Calculated properties

According to optB86b-vdW, WSSe bilayer on the AbA BcB-to-AbA CaC sliding path, upper layer S-W-Se and lower layer Se-W-S (bottom to top) (at -2% biaxial strain, sites lettered from the bottom, anions in capitals) (remark: not checked against measurements; sensitive to the choice of valence shells) has an interlayer binding energy of 25.23 meV Å⁻², a barrier height along the sliding path of 14.78 meV per unit cell, an interlayer slip barrier per unit interface area of 1.701 meV Å⁻² and a maximum interfacial shear stress between the sliding layers of 471 MPa.

According to TASK on r2SCAN geometries, 3C-SiC (F-43m) with Mn on 3.12% of the C sites (1.5×10²¹ cm⁻³) (periodic array of neutral dopants, at the undoped r2SCAN lattice, site symmetry m, no spin-orbit coupling) (remark: not checked against measurements; another form is close in energy, and other methods may prefer it) has a shift on doping of the fourth-lowest level into which the valence band edge splits (minority spin) of 0.539 eV and a spectral weight of the fourth-lowest level into which the valence band edge splits (minority spin) of 13 %.

According to ωB97M-V/SMD//B3LYP-D4 with no outer waters, [PtCl(OH)₃]2- in aqueous media (square planar, singlet) has an IAO-derived charge on the platinum atom of 0.72 e, an IAO-derived charge of ligand Cl of -0.67 e, a mean IAO partial charge on the OH ligands of -0.68 e and an IAO partial charge of the most positively charged hydrogen atom of 0.368 e.

At the RPBE//rev-vdW-DF2 level, the surface reaction CH₃CH₂OH_ads → CH₃CHOH_ads + H_ads on Mo(110) with 8.9 × 10¹⁴ cm⁻² of preadsorbed Cl (1.12 nm² cell) (remark: the layer rearranges into a higher form than its reference, and a lower one may exist; only an estimate, as no saddle converged; it binds differently on the clean surface; the top lies below the separated reactants or products) shows a ΔETS relative to the clean surface (gas-phase reference for both) of 1.60 eV.

According to optB88-vdW//rev-vdW-DF2, AlI₃ adsorbed on the mixed aluminum/rhodium-terminated (110) face of RhAl already covered with 5.9 chlorine atoms per square nanometer (1.01 nm² cell) (remark: the same calculation in rev-vdW-DF2 missed its lab check on clean surfaces; an adsorbate has partly split; a ligand has nearly left the adsorbed molecule) has an adsorption energy (negative values indicate binding) of -1.95 eV.

According to rev-vdW-DF2//r2SCAN+rVV10, the reaction As(CH3)3(g) → As(CH3)2* + CH3* (dissociative adsorption) at the two atoms of one dimer (bare As and bare As) on pristine GaAs(001) c(4×4)β (the dimer is the middle one of its block, 1.28 nm² cell) (remark: not checked against measurements) has a precursor-state adsorption energy before reaction (negative = bound) of -0.50 eV and a product energy referenced to the separated reactants, at the energetically preferred site found of -0.49 eV.

According to HSE06 on r2SCAN geometries, a Zn atom (bonded to 4 O at 1.87 to 2.09 Å) in amorphous In-Zn oxide (In:Zn = 1:3) (defect-free, quenched sample 6) (remark: such values missed their lab check; a learned potential made the glass) has a ⁶⁷Zn C_Q of -23.7 MHz.

According to r2SCAN, a Zn atom (bonded to 4 O; 3.85 Å from the defect) at an O vacancy (charge +2; the missing O was bonded to 1 Ga and 2 Zn; nearest metals Zn at 2.1 Å, Zn at 2.1 Å, Ga at 2.5 Å, Zn at 2.9 Å and Zn at 3.3 Å) in amorphous Ga-Zn oxide (Ga:Zn = 1:2) (remark: not checked against measurements; a learned potential made the glass; includes a lasting rearrangement of the glass; without the cell's charged background, about 0.2 eV higher per unit of positive charge; with the core hole its sign may differ) has an initial-state Zn 1s binding energy relative to the average for zinc in the defect-free film of -0.07 eV and an initial-state Zn 1s core-level binding energy shift relative to the same atom in the defect-free structure of 0.17 eV.

According to B3LYP-D4/C-PCM, the first transition state in the aqueous cleavage of the Si-O bond of Si(CF3)(OH)2-OSiH3 (a cluster model of a low-k film or a silane's monolayer) by H3PO4 (3 further explicit waters, etchant at 1 mol/L, associative path; at this point: Si-O forms) has a silicon–oxygen separation along the bond to the leaving group of 1.628 Å, an imaginary-mode frequency νi (magnitude) of 112 1/cm, an incipient Si–O bond length of 2.316 Å and an attack angle relative to the bond to the leaving group of 82 deg.

At the r2SCAN+rVV10 on rev-vdW-DF2 geometries level, an ordered monolayer of the alkyne C12H5F17 (R-C≡CH → RCC* + ½ H2, R = 1H,1H,2H,2H-perfluorodecyl) on bare Ru(0001) (remark: not checked against measurements; a small difference, which magnifies errors) shows a grafting energy per additional molecule between grafting densities of 2.27 and 2.65 nm⁻² (negative = favourable) of -4.5 eV and a grafting energy per additional molecule between grafting densities of 2.65 and 3.17 nm⁻² (negative = favourable) of -3.3 eV.

At the LDA level, polar orthorhombic (Pca21) ZrO2 with Eu on 6.25% of the cation sites and compensating vacancies on 1.56% of the O sites (stress-free, one quasi-random Zr30Eu2O63 cell, uniform polarization reversal with oxygen crossing the cation planes, through Pbcm) (remark: not checked against measurements) shows an energy barrier for polarization reversal of 144.5 meV per formula unit, an E_reversed − E_initial (dopants fixed in place) of 16.8 meV per formula unit and a Ps = ΔP/2 along the c axis of 68.5 μC cm⁻².

At the ωB97M-V/SMD//B3LYP-D4 level, the aqueous oxidation of the Ge-Ge bond of GeH(OH)2-GeH3 (a cluster model of germanium) by H2O2 with F⁻ (3 further explicit waters, etchant at 1 mol/L, its parts already together, multistep oxidation) (remark: this method missed its lab check; ωB97M-V's barriers for Ge and SiGe are far above those from measured etch rates) shows a Gibbs energy of activation at 25 °C taken as the largest increase from the reactants or any preceding minimum of 128.4 kJ mol⁻¹ and a per-bond log10 TST rate (rate in s⁻¹) for 1 M preassociated etchant at T = 25 °C of -9.7.

At the RPBE//rev-vdW-DF2 level, HF adsorbed on Al/Ir-terminated IrAl(110) precovered with 11.7 F per nm² (1.02 nm² cell) (remark: the same calculation in rev-vdW-DF2 missed its lab check on clean surfaces; the surface itself rearranges; the layer rearranges into a lower form than its reference; may include a further rebuilding of the surface) shows an adsorption energy (negative values indicate binding) of -0.13 eV and a change in adsorbate binding energy from the clean surface (positive = weakened, negative = strengthened) of -0.13 eV.

According to ωB97M-V/SMD//B3LYP-D4, Sn–O bond cleavage in Sn(OH)₂F-OSn(OH)₃ (a cluster model of SnO₂) by HCl in aqueous solution (3 further explicit waters, etchant at 1 mol/L, its parts already together, a path on which the metal first binds the new group) (remark: this method missed its lab check; the change with temperature is unreliable; the metal has fewer neighbors than in many solids, so may react far more easily than its film; the metal may hold too few waters; ωB97M-V's barriers on metals are below measured ones; forms with a further bridge, which can be much lower, were left out) has a Gibbs energy of activation at 80 °C taken as the largest increase from the reactants or any preceding minimum of 50.7 kJ mol⁻¹ and a per-bond log10 TST rate (rate in s⁻¹) for 1 M preassociated etchant at T = 80 °C of 5.4.

At the optB88-vdW//rev-vdW-DF2 level, AlCpI2 adsorbed on Al/Cu-terminated θ-CuAl2(101) (remark: the same calculation in rev-vdW-DF2 missed its lab check) shows an adsorption energy (negative values indicate binding) of -2.02 eV and a formation energy (reference phases: Al(s), CH₄(g), HI(g), H₂(g)) of 1.66 eV.

According to PBEsol, S_{Nb} in Nb (remark: this method missed its lab check) has a defect relaxation volume of -4.0 Å3.

According to HSE06 ΔSCF on r2SCAN+rVV10 geometries, a Ga atom (bonded to 3 N, and to O of the surface) of intact adsorbed Ga(NMe2)3 on a-InGaZnO₄ with OH coverage of 6.9 nm⁻² (coverage 0.86 per nm²) (remark: its lab check passed, but had no case like this; one small patch, and a learned potential made the glass; the surface is metastable, as it has a lower form; a bond of the surface opens) has a ΔBE(Ga 2p3/2) vs. the substrate peak of 0.22 eV.

According to ωB97M-V//ωB97X-D3(BJ), the gas-phase protolysis SiHBr3 + H2 → SiH2Br2 + HBr has an Eckart tunneling coefficient of the highest-lying transition state at 100 °C of 1.6, an Eckart tunneling coefficient of the highest-lying transition state at 200 °C of 1.3, an Eckart tunneling coefficient of the highest-lying transition state at 300 °C of 1.2 and an Eckart tunneling coefficient of the highest-lying transition state at 400 °C of 1.1.

According to r2SCAN + T-matrix and Boltzmann transport, Cd_{Si} in β-Si₃N₄ (charge -2, no free-carrier scattering, 1e20 defects/cm³, averaged over directions) (remark: this method missed its lab check on dopants that give free carriers; the defect's scattering is probably a little low; this method makes the pure crystal's conductivity far too high; a defect's relative effect may be much too large) has a drop in κ_lat at T = 300 K of 74 %.

According to r2SCAN with HSE06 band edges, Re_{Zn} in ordered inverse spinel Zn₂SnO₄ (P4₁22, #91) (on the 4a site with 6 O neighbours at a mean 2.13 Å, in the growth that favours it most, with chemical potentials relative to the elements of 0 eV for Re and -0.82 eV for Zn) (remark: the defect may not keep this charge in a larger cell; an unsure finite-size correction; not checked against measurements) has a charge-state +5 formation energy (EF at the VB maximum) of -5.55 eV.

According to HSE06, the Ca_{Ga}-P_{N} complex in GaN (charge 0, spin 1/2, about C3v symmetry, nucleus: P with 3 Ga at 2.23 Å and 1 Ca at 2.61 Å, part of the defect and with the most spin) (remark: the isotropic part lacks core polarization) has a smallest-magnitude principal value of the ³¹P hyperfine tensor of -142 MHz, a middle principal phosphorus-31 HFC value by magnitude of -142 MHz and a ³¹P HFC Azz (principal value of largest magnitude) of 589 MHz.

At the level of a collision-limit estimate on ωB97M-V//PBE0-D3(BJ), the gas-phase reaction AlMe(NMe2)2 → AlMe(NMe2) + NMe2 (remark: not checked against measurements) shows a log10 of an upper bound on the high-pressure rate constant in s⁻¹ at 200 °C of -23.2.

At the HISS + one-dimensional multiphonon theory with HSE06 coupling level, C on Si's site next to P on Si's site in 4H-SiC (P63mc) (on the quasi-cubic site of Si and the quasi-cubic site of Si, net spin 1 μB at charge 0 and 0 μB at charge -1) (remark: one charge is never the lowest (negative U); from an extrapolated curve; other routes probably dominate; such values missed their lab check badly, and real capture can be far faster) shows a direct multiphonon hole capture cross-section at 300 K, charge state -1 of 5e-23 cm².

At the r2SCAN level, Al_{Zn} in ZnSe (in its lowest form at each charge) (remark: not checked against measurements) shows an Ω_rel for q = +1 with EF at the valence-band maximum of 4.1 Å3, a trace of the relaxation volume tensor for q = +1, EF at the CBM of 14.6 Å3, a change in formation energy per unit tensile biaxial strain in the (001) plane for charge state +1 with the Fermi level at the valence band maximum of -14 meV/% and a first derivative of the defect formation energy with respect to tensile strain, [110] uniaxial stress, q = +1, Fermi level pinned at the top of the valence band of -7 meV/%.

At the HSE06 level, the Sr_{Hf}-Ti_{Hf} complex in monoclinic HfO₂ (charge -1, spin 1/2, about C1 symmetry, nucleus: Hf with 7 O at 1.98 to 2.31 Å, 2.2 Å from the atom with the most spin) (remark: this charge is never the stable one) shows an atomic spin population (Voronoi partitioning) of -0.014 electrons, a spin-up minus spin-down s occupation in the atom's PAW sphere of -0.001 electrons, a net p-electron spin within the atom's projector augmented-wave sphere of -0.001 electrons and an integrated d spin density inside the atomic PAW sphere of -0.013 electrons.

At the HSE06 on r2SCAN geometries level, an O atom (bonded to 3 In; 2.75 Å from the defect) at an O vacancy (charge +2; the missing O was bonded to 3 In; nearest metals In at 2.3 Å, In at 2.4 Å, In at 2.8 Å, In at 3.6 Å and In at 3.6 Å) in amorphous In-Ga-Zn-O (In:Ga:Zn = 4:1:1) (remark: such values missed their lab check; a learned potential made the glass; includes a lasting rearrangement of the glass) shows a ¹⁷O NMR quadrupolar coupling parameter C_Q of 4.79 MHz.

According to HSE06, F_{O} in ordered Hf₀.₅Zr₀.₅O₂ (Pc, #7) (on the O site with 1 Hf + 2 Zr neighbours at a mean 2.11 Å, net spin 1 μB at charge 0 and 0 μB at charge -1) (remark: a lower electronic state was found; such values missed their lab check) has a reorganisation energy λ for q = 0, starting at the q = -1 equilibrium geometry of 1.29 eV, a SHR in charge state 0, from the geometry of charge state -1 of 46, an effective phonon energy ħΩ in charge state 0, along the 0/-1 configuration coordinate of 23 meV, a reorganisation energy λ for q = -1, starting at the q = 0 equilibrium geometry of 0.76 eV, a SHR in charge state -1, from the geometry of charge state 0 of 23 and an effective phonon energy ħΩ in charge state -1, along the 0/-1 configuration coordinate of 25 meV.

At the G0W0@ωB97X-D3(BJ)//ωB97X-D3(BJ) level, gaseous Fe(OH)2 (name: dihydroxoiron) (remark: not checked against measurements) shows a vertical ionization energy from occupied level 13 (counted from the HOMO, degenerate levels as one) of 16.1 eV, a vertical ionization energy from occupied level 14 (counted from the HOMO, degenerate levels as one) of 16.8 eV, a vertical ionization energy from occupied level 15 (counted from the HOMO, degenerate levels as one) of 17.4 eV and a vertical ionization energy from occupied level 16 (counted from the HOMO, degenerate levels as one) of 29.9 eV.

At the r2SCAN+rVV10 level, the band of the antisymmetric deformation of CH3 bonded to Al and Rh (mixed with the antisymmetric deformation of CH3 bonded to Al; the higher in wavenumber of 2 such; one mode per cell) at the reacting site before the step Cl* + AlMe2* → AlMe2Cl (earlier: AlMe2Cl monomer dissociates at its bond to Cl) on bare Rh(111) (1.0 nm² cell) (remark: not checked against measurements) shows an integrated IR absorption intensity per cell, polarised along the surface normal of 0.0 km/mol.

According to HSE06 on r2SCAN geometries, an O atom (bonded to 2 Ga and 2 Zn; 2.57 Å from the defect) at an O vacancy with one H 2.5 Å away (charge -1; as H on metal; the missing O was bonded to 1 Ga and 2 Zn; the metals nearest to the vacant site are Ga at 1.6 Å, Zn at 1.7 Å, Zn at 2.2 Å, Ga at 2.9 Å and Ga at 3.3 Å) in non-crystalline Ga-Zn oxide of metal composition Ga:Zn = 1:1 (remark: such values missed their lab check; a learned potential made the glass; metals trap two of the electrons) has a ¹⁷O NMR quadrupolar coupling parameter C_Q of 2.07 MHz.

At the HSE06-D3(BJ) level, the band of the Si-O stretch of OH bonded to Si (mixed with the bend of OH bonded to Si; motion of the slab's own bonds; 8 modes per cell) at the reacting site before the step O-H* + HfI4 → O-HfI3* + HI on alpha-cristobalite SiO₂ (101) surface carrying 4.9 × 10¹⁴ single silanols/cm² (1.6 nm² cell) (remark: not checked against measurements) shows an integrated IR absorption intensity per cell, polarised along the surface normal of 650 km/mol.

According to ωB97M-V//ωB97X-D3(BJ), the product complex of the gas-phase ligand exchange Ru(Me-amd)2(CO)2 + AlCl3 → Ru(Me-amd)Cl(CO)2 + Al(Me-amd)Cl2 (singlet; Me-amd: N,N'-dimethylacetamidinate) (remark: not checked against measurements) has a H_rel (298 K, separated reactants as zero) of -220.2 kJ mol⁻¹.